Computed values

formula & system & functional & remark & result \\
\hline
WS$_{2}$ (4 layers, stacking AbA/BaB/AbA/BaB) & stacking sequence read from the bottom up, capital letters denote anions & r2SCAN+rVV10 & not checked against measurements & interlayer binding energy per interface 22.62 meV Å⁻²; electrostatic potential offset between vacuum plateaus (top minus bottom) 0.0 mV; out-of-plane 2D polarization (positive upward) 0.000 pC/m \\
bilayer of α-In2Se3 (fourfold side down) sliding from AbBcA BcCaB to AbBcA CaAbC stacking & stacking sequence read from the bottom up, capital letters denote anions & optB86b-vdW & not checked against measurements; rough, as the gap is nearly or fully closed; a layer's own planes slip at some shifts, so it may keep its form only by symmetry; sensitive to the choice of valence shells & interlayer binding energy (in AbBcA BcCaB stacking) 20.33 meV/Å²; peak interlayer shear stress (out of AbBcA BcCaB stacking) 425 MPa \\
stack of α-In2Se3-type In2S3 (fourfold side down), α-In2Se3-type In2S3 (fourfold side up) and α-In2Se3-type In2S3 (fourfold side down) (bottom to top) in AbBcA BaCcB CaAbC stacking & stacking sequence read from the bottom up, capital letters denote anions & LDA & not checked against measurements; the LDA lacks long-range dispersion & interlayer binding energy per interface 9.71 meV Å⁻² \\
4-layer stack of BN in Ab Ba Ac Ca stacking & stacking sequence read from the bottom up, capital letters denote anions & LDA & not checked against measurements; the LDA lacks long-range dispersion & interlayer binding energy per interface 10.11 meV Å⁻² \\
few-layer MoS$_{2}$ (N = 4) stacked as AbA–BaB–AcA–CaC & stacking sequence read from the bottom up, capital letters denote anions & LDA & not checked against measurements; the LDA lacks long-range dispersion & interlayer binding energy per interface 12.82 meV Å⁻² \\
180°-twisted (antiparallel) PtSe$_{2}$ bilayer whose stacking slides from AbC AcB to AbC BaC & stacking sequence read from the bottom up, capital letters denote anions & rev-vdW-DF2 & not checked against measurements; sensitive to the choice of valence shells & interlayer binding energy 22.10 meV Å⁻²; sliding energy barrier 30.43 meV per unit cell; area-normalised energy barrier to interlayer sliding 2.549 meV Å⁻²; theoretical shear strength for interlayer slip 605 MPa \\
5-layer stack of WSe2 in AbA CaC AbA BcB CbC stacking & stacking sequence read from the bottom up, capital letters denote anions & LDA & not checked against measurements; the LDA lacks long-range dispersion & interlayer binding energy per interface 12.69 meV Å⁻² \\
bilayer of H-MoSTe (S-Mo-Te from the bottom) on MoSe2 sliding from AbA BcB to AbA CaC stacking & stacking listed bottom to top, anions in uppercase, layers strained to a common in-plane lattice constant & r2SCAN+rVV10 & not checked against measurements & interlayer binding energy (in AbA BcB stacking) 22.23 meV/Å²; sliding barrier (out of AbA BcB stacking) 20.25 meV per unit cell; sliding barrier per area (out of AbA BcB stacking) 2.115 meV/Å²; activation energy for sliding away from AbA CaC stacking 13.38 meV per unit cell; peak interlayer shear stress (out of AbA BcB stacking) 531 MPa \\
bilayer of α-In2Se3-type Ga2Se3 (fourfold side up) on α-In2Se3-type Ga2Se3 (fourfold side down) sliding from AbBcA BcAaB to AbBcA CaBbC stacking & stacking sequence read from the bottom up, capital letters denote anions & LDA & not checked against measurements; the LDA lacks long-range dispersion & interlayer binding energy (in AbBcA BcAaB stacking) 11.30 meV/Å² \\
a parallel bilayer of MoSe2 sliding from AbA BcB to AbA CaC stacking & at -2% biaxial strain, sites lettered from the bottom, anions in capitals & rev-vdW-DF2 & not checked against measurements; sensitive to the choice of valence shells & interlayer binding energy 22.69 meV Å⁻²; sliding energy barrier 15.72 meV per unit cell; area-normalised energy barrier to interlayer sliding 1.742 meV Å⁻²; theoretical shear strength for interlayer slip 474 MPa \\
single-layer WSe$_{2}$ stacked on polar single-layer Ga$_{2}$Se$_{3}$ with the α-In$_{2}$Se$_{3}$ structure & 2×2 overlayer on a (√3×√3)R30° polar substrate strained to fit, tetrahedral side up, substrate P↑ (toward WSe$_{2}$) & r2SCAN+rVV10 & not checked against measurements & interlayer binding energy 14.84 meV Å⁻²; distance from the top atomic plane of the lower layer to the bottom atomic plane of the upper layer 3.560 angstrom; Δn$_{e}$ (polar layer → WSe$_{2}$) 0.68 ×10¹² cm⁻² \\
bilayer of WSSe (S-W-Se from the bottom) on MoSe2 sliding from AbA BaB to AbA CbC stacking & stacking listed bottom to top, anions in uppercase, layers strained to a common in-plane lattice constant & r2SCAN+rVV10 & not checked against measurements & interlayer E$_{bind}$ for AbA BaB stacking 21.68 meV Å⁻²; activation energy for sliding away from AbA BaB stacking 22.04 meV per unit cell; area-normalized sliding barrier from the AbA BaB state 2.384 meV Å⁻²; E$_{barrier}$ (sliding from AbA CbC) 5.68 meV per unit cell; peak shear stress τ$_{peak}$ for interlayer slip from AbA BaB stacking 527 MPa \\
single-layer InSe stacked on polar single-layer Al$_{2}$Te$_{3}$ with the α-In$_{2}$Se$_{3}$ structure & cells: 1×1 on 1×1, polar layer: strained to match, dipole toward InSe, fourfold side at the interface & r2SCAN+rVV10 & not checked against measurements; rough, as the gap is nearly or fully closed & interlayer binding energy 14.93 meV Å⁻²; distance from the top atomic plane of the lower layer to the bottom atomic plane of the upper layer 3.350 angstrom; voltage of the top-side vacuum with respect to the bottom-side vacuum 1.353 V; Δn$_{e}$ (polar layer → InSe) 3.07 ×10¹² cm⁻² \\
bilayer of H-WSTe (Te-W-S from the bottom) on MoSe2 sliding from AbA BaB to AbA CbC stacking & stacking listed bottom to top, anions in uppercase, layers strained to a common in-plane lattice constant & optB86b-vdW & not checked against measurements; sensitive to the choice of valence shells & interlayer E$_{bind}$ for AbA BaB stacking 26.69 meV Å⁻²; activation energy for sliding away from AbA BaB stacking 40.68 meV per unit cell; area-normalized sliding barrier from the AbA BaB state 4.268 meV Å⁻²; E$_{barrier}$ (sliding from AbA CbC) 1.21 meV per unit cell; peak shear stress τ$_{peak}$ for interlayer slip from AbA BaB stacking 803 MPa \\
parallel bilayer of MoSe2 on WSe2 sliding from AbA BcB to AbA CaC stacking & stacking listed bottom to top, anions in uppercase, layers strained to a common in-plane lattice constant & rev-vdW-DF2 & not checked against measurements; sensitive to the choice of valence shells & interlayer binding energy (in AbA BcB stacking) 22.43 meV/Å²; sliding barrier (out of AbA BcB stacking) 17.47 meV per unit cell; sliding barrier per area (out of AbA BcB stacking) 1.856 meV/Å²; activation energy for sliding away from AbA CaC stacking 16.30 meV per unit cell; peak interlayer shear stress (out of AbA BcB stacking) 490 MPa \\
parallel-oriented vdW heterobilayer of ZrS$_{2}$ on GaSe whose stacking order changes from AbbA BcA to AbbA CaB by in-plane translation & stacking listed bottom to top, anions in uppercase, layers strained to a common in-plane lattice constant & LDA & not checked against measurements; the LDA lacks long-range dispersion & interlayer binding energy (in AbbA BcA stacking) 11.03 meV/Å² \\
parallel bilayer of SnS2 sliding from AbC AbC to AbC BcA stacking & stacking sequence read from the bottom up, capital letters denote anions & r2SCAN+rVV10 & not checked against measurements & interlayer binding energy (in AbC AbC stacking) 15.48 meV/Å²; sliding barrier (out of AbC AbC stacking) 19.02 meV per unit cell; sliding barrier per area (out of AbC AbC stacking) 1.644 meV/Å²; sliding barrier (out of AbC BcA stacking) 11.81 meV per unit cell; peak interlayer shear stress (out of AbC AbC stacking) 366 MPa \\
bilayer of WSSe (Se-W-S from the bottom) on MoSSe (Se-Mo-S from the bottom) sliding from AbA BcB to AbA CaC stacking & stacking listed bottom to top, anions in uppercase, layers strained to a common in-plane lattice constant & rev-vdW-DF2 & not checked against measurements; sensitive to the choice of valence shells & interlayer E$_{bind}$ for AbA CaC stacking 23.15 meV Å⁻²; activation energy for sliding away from AbA CaC stacking 21.15 meV per unit cell; area-normalized sliding barrier from the AbA CaC state 2.340 meV Å⁻²; sliding barrier (out of AbA BcB stacking) 12.17 meV per unit cell; peak shear stress τ$_{peak}$ for interlayer slip from AbA CaC stacking 597 MPa \\
0°-aligned PtSe$_{2}$-on-HfS$_{2}$ heterobilayer shifting laterally from AbC AbC to AbC BcA registry & stacking listed bottom to top, anions in uppercase, layers strained to a common in-plane lattice constant & LDA & not checked against measurements; the LDA lacks long-range dispersion & interlayer binding energy (in AbC AbC stacking) 13.07 meV/Å² \\
180°-twisted (antiparallel) SnSe$_{2}$ bilayer whose stacking slides from AbC AcB to AbC BaC & stacking sequence read from the bottom up, capital letters denote anions & rev-vdW-DF2 & not checked against measurements; sensitive to the choice of valence shells & interlayer binding energy 18.76 meV Å⁻²; sliding energy barrier 25.88 meV per unit cell; area-normalised energy barrier to interlayer sliding 2.028 meV Å⁻²; theoretical shear strength for interlayer slip 461 MPa \\
antiparallel bilayer of HfS2 on GaS sliding from AbbA BaC to AbbA CbA stacking & stacking listed bottom to top, anions in uppercase, layers strained to a common in-plane lattice constant & optB86b-vdW & not checked against measurements; sensitive to the choice of valence shells & interlayer binding energy (in AbbA CbA stacking) 20.81 meV/Å²; sliding barrier (out of AbbA CbA stacking) 21.50 meV per unit cell; sliding barrier per area (out of AbbA CbA stacking) 1.914 meV/Å²; sliding barrier (out of AbbA BaC stacking) 6.83 meV per unit cell; peak interlayer shear stress (out of AbbA CbA stacking) 408 MPa \\
bilayer heterojunction with a PtS$_{2}$ top layer and a polar CuInP$_{2}$S$_{6}$ bottom layer & √3×√3-on-1×1 heterostructure, rotation angle θ = 30°, misfit strain in the polar layer, which is polarized away from the PtS$_{2}$ on its Cu-free side & rev-vdW-DF2 & not checked against measurements & interlayer binding energy 18.11 meV Å⁻²; distance from the top atomic plane of the lower layer to the bottom atomic plane of the upper layer 2.960 angstrom; voltage of the top-side vacuum with respect to the bottom-side vacuum -0.626 V \\
R-type H-MoTe$_{2}$ homobilayer undergoing interlayer translation from AbA BcB to AbA CaC registry & under +1% biaxial strain, stacking listed bottom to top, anions in uppercase & LDA & not checked against measurements; the LDA lacks long-range dispersion & interlayer binding energy 13.97 meV Å⁻² \\